DFT results

monoclinic Na2Li2ZrSe4 (space group C2/m, #12) | DFT (r2SCAN) | cell volume per atom 22.3 A^3/atom
Cs3Ag2PbBr9 (space group P-3m1) | r²SCAN+rVV10 | cell volume per atom 33.5 A^3/atom
La6Sn2N (space group Fm-3m) | DFT (r2SCAN) | cell volume per atom 29.8 A^3/atom
monoclinic Tl3WBr6 (space group P21/c, #14) | r²SCAN+U+rVV10 | cell volume per atom 32.4 A^3/atom
cubic K2YNpO6 (space group Fm-3m, #225) | DFT (r2SCAN) | cell volume per atom 15.5 A^3/atom
(NH4)3KCu2Cl8·4H2O (space group P-4) | r²SCAN+rVV10 | cell volume per atom 11.5 A^3/atom
trigonal CuZnSb2 (space group P-3m1, #164) | DFT (r2SCAN) | cell volume per atom 20.7 A^3/atom
cubic NaLuRuH6 (space group F-43m, #216) | DFT (r2SCAN) | cell volume per atom 9.1 A^3/atom
tetragonal K3Cu2Br2Cl5 (space group I4/mmm, #139) | r²SCAN+U+rVV10 | cell volume per atom 24.6 A^3/atom
monoclinic PdTeO4 (space group P21/c, #14) | DFT (r2SCAN) | cell volume per atom 12.1 A^3/atom
Ca4IrCu (space group C2/c) | DFT (r2SCAN) | cell volume per atom 27.9 A^3/atom
rhombohedral Pu2TeF4 (space group R-3m, #166) | r²SCAN+U | cell volume per atom 17.2 A^3/atom
tetragonal Rb2PdI4 (space group P4/mmm, #123) | r²SCAN+rVV10 | cell volume per atom 44.0 A^3/atom
monoclinic Sr4Mg3Ag2 (space group C2/m, #12) | DFT (r2SCAN) | cell volume per atom 33.6 A^3/atom
tetragonal RbBr2Cl4 (space group I-42d, #122) | r²SCAN+rVV10 | cell volume per atom 30.1 A^3/atom
SrBi3Fe3TiO12 (space group R3) | r²SCAN+U | cell volume per atom 12.4 A^3/atom
triclinic PdAg4Au7 (space group P-1, #2) | DFT (r2SCAN) | cell volume per atom 17.2 A^3/atom
hexagonal Rh7B3 (space group P63mc, #186) | DFT (r2SCAN) | cell volume per atom 11.6 A^3/atom
orthorhombic CaBi2SnO8 (space group Cmmm, #65) | DFT (r2SCAN) | cell volume per atom 13.6 A^3/atom
orthorhombic CaRu2GeN (space group Cmcm, #63) | DFT (r2SCAN) | cell volume per atom 15.4 A^3/atom
Ag2Mg3Cl8 (space group C2/m) | DFT (r2SCAN) | cell volume per atom 23.1 A^3/atom
monoclinic Cs2TcBr2Cl4 (space group C2/m, #12) | r²SCAN+rVV10 | cell volume per atom 30.3 A^3/atom
cubic Ag3AsSe4 (space group P-43m, #215) | r²SCAN+rVV10 | cell volume per atom 25.7 A^3/atom
tetragonal ZrTi2Nb (space group P4/mmm, #123) | DFT (r2SCAN) | cell volume per atom 19.3 A^3/atom